formula; symmetry; method; result; lab value
LaAl3 (lanthanum trialuminide); Pm-3m, cubic; r²SCAN; total magnetic moment per atom 0.00 μB/atom; -
thallium barium indium telluride Tl3BaInTe3; Fmm2, orthorhombic; r²SCAN+rVV10; cell volume per atom 34.5 Å3/atom; -
NaH2SO4(HSO4); P1, triclinic; HSE; calculated minimum direct band gap 7.91 eV; -
LiBi2SbO6; C2/c; HSE; "calculated minimum direct band gap 4.43 eV; volumetric mass density 8.07 g/cm3; E_compound − E_competing phases 30 meV atom⁻¹"; -
barium gold fluoride BaAu2F4; P4/mmm, tetragonal; r²SCAN+rVV10; "volumetric mass density 7.69 g/cm3; E_compound − E_competing phases 106 meV atom⁻¹; cohesive energy (E_coh) 4.12 eV per atom"; -
Li2Os2B; P63/mmc; r²SCAN; "shear modulus of elasticity 23 GPa; tensile modulus 65 GPa"; -
CsCrSnCl6; F-43m; r²SCAN+U; volumetric mass density 3.14 g/cm3; -
Lu-Fe-Ni compound LuFeNi4; P-6m2, hexagonal; r²SCAN; "maximum local moment m_max 2.93 μ_B; magnetic polarization J 0.65 T; abs(P(EF)) 59 %; E(lowest non-FM order) − E(FM) 42 meV per magnetic atom"; -
CoNi4Ga6; P4/mmm; r²SCAN; cell volume per atom 12.7 Å3/atom; -
potassium rhodium antimonide K3Rh8Sb8; I4/mmm, tetragonal; r²SCAN+rVV10; cell volume per atom 25.6 Å3/atom; -
yttrium rhenium silicide YReSi; P-62m, hexagonal; r²SCAN; ΔHf -0.41 eV per atom; -
Tl2ZnSiTe4; I-42m; r²SCAN; "volumetric mass density 6.70 g/cm3; E_compound − E_competing phases -7 meV atom⁻¹"; -
Cs2NiSnCl6; P-6m2; r²SCAN+rVV10; "volumetric mass density 3.78 g/cm3; E_compound − E_competing phases 34 meV atom⁻¹; cohesive energy (E_coh) 3.46 eV per atom"; -
chalcopyrite AgGaSe2; I-42d; GGA-PBE; ΔHf -0.45 eV per atom; formation enthalpy = -239.4 kJ/mol, or -0.6203 eV/atom (298 K, EMF)
TiSi2O6; I4/mmm, tetragonal; GGA-PBE; ΔHf -2.85 eV per atom; -
CeMnSbO; P4/nmm, tetragonal; r²SCAN; "volumetric mass density 6.56 g/cm3; E_compound − E_competing phases -72 meV atom⁻¹; cohesive energy (E_coh) 5.11 eV per atom"; -
LiMnO2 (lithium manganese(III) oxide); I-42d, tetragonal; r²SCAN+U; "volumetric mass density 3.88 g/cm3; E_compound − E_competing phases 225 meV atom⁻¹"; LiMnO2 (orthorhombic, Pmmn): density = 4.2 g/cm³
cubic double perovskite strontium ferromolybdate; -; GGA-PBE; total magnetic moment per atom 0.40 μB/atom; Sr2FeMoO6 (I4/m): saturation moment per atom = 0.36 μB (low temperature)
GdMgPt2; P63/mmc; GGA-PBE; "volumetric mass density 11.81 g/cm3; E_compound − E_competing phases 19 meV atom⁻¹; cohesive energy (E_coh) 5.08 eV per atom; total density of states (TDOS) at EF 0.37 per eV per atom"; -
PbSiO3 (lead metasilicate); P2_12_12_1, orthorhombic; r²SCAN; "volumetric mass density 5.95 g/cm3; E_compound − E_competing phases 26 meV atom⁻¹; cohesive energy (E_coh) 5.55 eV per atom"; PbSiO3 (phase not stated): density = 6.49 g/cm³ (298 K)
Pb2HfF8; Pnma; r²SCAN; ΔHf -3.28 eV per atom; -
thallium barium iodide TlBaI3; R3c, rhombohedral; HSEsol; ΔHf -1.44 eV per atom; -
TiP2Se3S3; R3, rhombohedral; r²SCAN; cell volume per atom 25.6 Å3/atom; -
lithium silver sulfide Li5AgS3; Imm2, orthorhombic; r²SCAN+rVV10; "volumetric mass density 2.76 g/cm3; E_compound − E_competing phases 16 meV atom⁻¹; cohesive energy (E_coh) 3.54 eV per atom"; -